DFT results

Formula & Symmetry & System & Functional & Remark & Result \\
\hline
AgLaOSe & P4/nmm & - & DFT-HSE06 & - & ΔE$_f$ -2.15 eV per atom \\
Ni$_9$Ti$_2$Sb & P4/mmm & neutral nickel vacancy defect (site 2 of 4), 48-atom simulation cell, with respect to the elemental phases & DFT-PBEsol & - & ΔE$_f$ 2.17 eV \\
Al$_2$Cr$_2$V$_3$ & R$\bar{3}$m & neutral aluminum antisite on the vanadium site (next to 6 Al, 4 Cr and 4 V), periodic cell with 28 atoms & DFT-PBEsol & - & electronic density of states near the Fermi level (within about 0.4 eV) 0.880 states/eV per atom; spin polarization near E$_F$ 2.13 %; M$_{tot}$ per cell 5.519 μ_B; highest spin moment of any atom 1.163 μ_B \\
MoSTe & Imm2 & two-dimensional (2D) nanosheet, layer number N = 1 & HSE06+BSE & - & lowest direct exciton binding energy 0.456 eV; optical gap (lowest bright exciton) 1.230 eV \\
Zn$_2$AlGa$_2$RuSc$_3$ & Amm2 & - & DFT (LDA) & doubtful: it includes the strain energy of another functional's geometry & mixing energy relative to Sc$_3$RuGa$_2$Al$_3$ and Sc$_3$RuGa$_2$Zn$_3$ in the P$\bar{6}$2m structure 0.755 meV atom⁻¹ \\
Ni$_2$Pt$_2$Co & I4mm & neutral platinum antisite on the cobalt site, periodic cell with 25 atoms & EV93 & - & electronic density of states near the Fermi level (within about 0.4 eV) 1.223 states/eV per atom; spin polarization near E$_F$ -53.56 %; M$_{tot}$ per cell 18.05 μ_B; highest spin moment of any atom 1.903 μ_B \\
K4AuCuAs2 & C2/m & neutral Cu interstitial, 32-atom cell & DFT-HSE06 & - & calculated largest gap near E$_F$ 1.422 eV; calculated energy gap between occupied and unoccupied states 0.000 eV \\
Fe$_3$MnSi$_4$ & R3 & molybdenum-on-iron substitution, on 1 of 12 sublattice sites & DFT-HSE06 & doubtful: it includes the strain energy of another functional's geometry & energy of substitution -0.90 eV \\
CoTa$_4$Si & P4/mcc & (101) face, 3.9 Å thick film & DFT-PBEsol & - & surface energy 2.88 J/m² \\
Ag$_2$RuSc$_3$ & - & (110)-cut slab, around 9 Å in thickness, indices relative to the ordered structure's axes, outermost Ag exchanged for Cu & HSE12 & - & calculated band gap 0.00 eV \\
Ag6ZnSn2 & Immm & - & TM & - & electronic density of states near the Fermi level (within about 0.2 eV) 0.327 states/eV per atom \\
Cu$_3$Hf$_5$ & P4/mmm & neutral hafnium vacancy defect (site 3 of 3), periodic cell with 32 atoms & r²SCAN+SOC & - & electronic density of states near the Fermi level (within about 0.4 eV) 0.888 states/eV per atom \\
ZnSn$_6$CdO$_8$ & Pm & neutral tin vacancy defect (site 6 of 6), 32-atom simulation cell, with respect to the elemental phases & DFT (LDA) & doubtful: it includes the strain energy of another functional's geometry & ΔE$_f$ 2.14 eV \\
Al$_3$PtY$_3$Ge$_2$ & P$\bar{6}$2m & (10$\bar{1}$0) face, 6.0 Å thick film & DFT-HSE06 & - & calculated band gap 0.00 eV \\
SrMgAl3 & I-4m2 & - & DFT-r2SCAN & - & cell length a 4.475 Å; c-axis lattice parameter 11.78 Å \\
Zn$_2$Pb$_3$S$_2$Te$_3$ & Cm & - & PBE0 & - & calculated largest gap near E$_F$ 2.069 eV; calculated energy gap between occupied and unoccupied states 2.069 eV \\
indium gallium aluminum antimonide In$_{3}$GaAlSb$_{5}$ & Imm2 & neutral Ga-on-Sb antisite ($\mathrm{Ga_{Sb}}$) (site 3 of 5), vs. pure elements, 30 atoms/cell & DFT-PBEsol & - & ΔE$_f$ 1.24 eV \\
Al$_3$PdCo$_2$Zr$_3$ & P$\bar{6}$2m & (10$\bar{1}$0) face, 18.0 Å thick film & DFT-PBEsol & - & WF 3.83 eV \\
Mg2ZnS3 & Cc & Sb substituting for Mg (site 2 of 2), 1 in 12 & r²SCAN+D4 & - & M$_{tot}$ per cell 1 μ_B; highest spin moment of any atom 0.330 μ_B \\
AlBiO$_3$ & P4mm & cadmium-on-aluminum substitution, on 1 of 8 sublattice sites & GAM & doubtful: it includes the strain energy of another functional's geometry & energy of substitution 5.08 eV \\
In3Ga5TeSe7 & P3m1 & neutral In vacancy (site 3 of 3), 48-atom cell & r²SCAN+D3(BJ) & - & average outward movement of the atoms coordinating the defect site -0.412 Å; largest displacement magnitude among host-lattice atoms 1.752 Å \\
Zr$_2$N$_2$O & I4/mmm & (100) face, 12.0 Å thick film & DFT-PBEsol & - & E$_{vac}$ − E$_{CBM}$ 2.82 eV \\
Ga3BN2As2 & Cm & neutral Ga vacancy (site 2 of 3), 32-atom cell & DFT-HSE06 & - & electronic density of states near the Fermi level (within about 0.4 eV) 0.150 states/eV per atom \\
WRuCu2Al6 & Amm2 & neutral W-on-Cu antisite (14-fold site), 30-atom cell, from the pure elements & optB88-vdW & doubtful: it includes the strain energy of another functional's geometry & ΔE$_f$ 0.45 eV \\